First-principles data

formula & space group & case & functional & remark & heat of formation [eV per atom] \\
\hline
PbMgSSe & P4/mmm & - & WC & - & -0.9 \\
V$_2$Ti$_2$CN$_3$ & Pm & - & r2SCAN meta-GGA & - & -1.4 \\
YSc2InN & P4/mmm & - & r²SCAN+D3(BJ)-ATM & - & -1.3 \\
ordered Li$_3$As$_{0.5}$Sb$_{0.5}$ & P$\bar{6}$m2 & - & DFT (PBEsol) & - & -0.7 \\
YZrB4 & P6/mmm & 1 + 1 superlattice & DFT (PBEsol) & - & -0.9 \\
Mg3ZnSe3Te & Cm & - & HSE06 hybrid DFT & - & -1.2 \\
monoclinic AgCuGa2Te3S & Cm, no. 8 & - & PET-MAD-S 1.6+D3(BJ) (machine-learned potential) & - & -0.4 \\
ordered Sr$_2$Ge$_{0.5}$Sn$_{0.5}$ & R$\bar{3}$m & - & DFT-LDA & - & -0.6 \\
MgNaSb & F$\bar{4}$3m & - & PET-OMat-S (machine-learned potential) & - & -0.4 \\
PbGe$_4$SiN$_8$ & R3m & - & BLYP & doubtful: it includes the strain energy of another functional's geometry & 0.5 \\
ZrAuCd4 & P6/mmm & - & PET-OMAD-S (machine-learned potential) & - & -0.1 \\
RhNb & P4/mmm & - & MS2 & - & -0.4 \\
ordered PbGe$_{0.5}$Sn$_{0.5}$ & P3m1 & - & DFT-LDA & - & 0.2 \\
HfY$_3$O & Pm$\bar{3}$m & - & DFT-LDA & - & -1.3 \\
MgBe3Se4 & P-43m & - & r2SCAN meta-GGA & - & -1.0 \\
CdZnCo$_4$Zr$_2$Hf$_2$ & C2 & - & rev-vdW-DF2 & doubtful: it includes the strain energy of another functional's geometry & -0.3 \\
LaAs$_2$ & P2$_1$/m & - & DFT-LDA & doubtful: it includes the strain energy of another functional's geometry & -1.0 \\
Pb$_4$SrSe$_2$S$_3$ & Immm & - & MACE-MPA-0 (machine-learned potential) & - & -0.9 \\
LaMgNS & P4/mmm & - & RPA@r²SCAN & - & -1.4 \\
RaNa$_4$P$_2$ & R$\bar{3}$m & - & r²SCAN+D3(BJ)+SOC & - & -0.7 \\
AlAgGeSe$_4$ & I$\bar{4}$ & - & DFT-LDA & - & -0.4 \\
IrCuAl2 & Fm-3m & - & WC & - & -0.6 \\
Zn$_2$CdCaS$_4$ & Amm2 & - & vdW-DF-cx & doubtful: it includes the strain energy of another functional's geometry & -1.0 \\
Zn$_3$CdSSe$_3$ & P3m1 & - & WC & doubtful: it includes the strain energy of another functional's geometry & -0.6 \\
AlKSi & P6$_3$/mmc & - & DFT-LDA & - & -0.1 \\
CuAuZr$_4$ & Cmmm & - & optPBE-vdW & - & -0.3 \\
TiZr$_2$WN$_2$ & Amm2 & - & SevenNet-0 (machine-learned potential) & - & -0.9 \\
Mg$_4$SrAsP$_7$ & P1 & - & PET-OMAD-S (machine-learned potential) & - & -0.5 \\
Ti2CuPdAl2 & C2/m & - & r2SCAN meta-GGA & - & -0.5 \\
InSr$_3$ & P4/mmm & - & r2SCAN meta-GGA & - & -0.3 \\
Al$_7$P$_4$Sb$_3$ & R3m & - & SevenNet-0 (machine-learned potential) & - & -0.4 \\
Ga$_6$CdZn$_2$W$_3$ & Fmmm & - & PET-OMAD-S (machine-learned potential) & - & 0.1 \\